Formula & Space group & Case & Theory & Remark & Result \\
\hline
MnP-type palladium monogermanide(110) slab & - & 7.6-Å-thick slab & PBEsol & doubtful & density of electronic states g(E) within roughly 0.2 eV on either side of the Fermi level 0.439 states/eV per atom \\
monoclinic potassium copper tantalum selenide (KCu2TaSe4) & No. 6 & neutral tantalum antisite on the copper site (TaCu) (site 2 of 2), 32 atoms per supercell & HSE06 & - & theoretical largest energy gap near the Fermi level 1.419 eV; theoretical highest occupied to lowest unoccupied eigenvalue gap 1.419 eV \\
trigonal TaSn2S4Se2 & No. 164 & aluminum dopant on a tin site (AlSn), 1/8 substitution & r2SCAN+D3(BJ) & - & density of electronic states g(E) within roughly 0.4 eV on either side of the Fermi level 0.313 states/eV per atom \\
monoclinic Cu2HgSnSe3S & No. 8 & - & HSE06 & doubtful: it includes the strain energy of another functional's geometry & formation energy -0.4 eV atom⁻¹ \\
hexagonal Cr5Ge3C & No. 193 & - & PBEsol & - & density of electronic states g(E) within roughly 0.4 eV on either side of the Fermi level 0.956 states/eV per atom; spin polarization near EF -0.19 %; largest local spin magnetic moment μ_spin 0.699 Bohr magnetons \\
Cu6InO8 & I4/mmm & S substituting for O, 1 in 16 & HSE06 & - & ΔE_sub 2.0 eV \\
trigonal titanium niobium aluminum carbide (Ti3NbAl2C2) & No. 156 & - & LDA & - & density of electronic states g(E) within roughly 0.4 eV on either side of the Fermi level 0.399 states/eV per atom \\
trigonal Ta2Nb2CN(11-20) slab & No. 156 & 6.2-Å-thick slab & PBEsol & - & density of electronic states g(E) within roughly 0.2 eV on either side of the Fermi level 0.755 states/eV per atom \\
LaNi4Ge2 & I4/mcm & (101) surface, 5.2 Å film & PBEsol & - & electron work function 3.7 eV \\
CuBC4N4 & P-43m & Zn substituting for C, 1 in 16 & B1WC & - & theoretical largest energy gap near the Fermi level 2.608 eV; theoretical highest occupied to lowest unoccupied eigenvalue gap 2.608 eV; net spin magnetic moment per cell 2 Bohr magnetons; largest local spin magnetic moment μ_spin 1.025 Bohr magnetons \\
LaRhSiN & P4/nmm & (100) surface, 4.0 Å film & HSE06 & doubtful: it includes the strain energy of another functional's geometry & surface energy σ 1.4 J m⁻² \\
In2BiSbTe4 & P2/m & I substituting for Te (next to 2 Bi, 3 In and 1 Sb), 1 in 16 & PBEsol & - & theoretical highest occupied to lowest unoccupied eigenvalue gap 0.000 eV \\